Simulation summary

Within r2SCAN meta-GGA, tetragonal SrCa(O₂)₂ in #123 is found to have a calculated smallest valence-to-conduction band separation at the same k-point of 3.49 eV.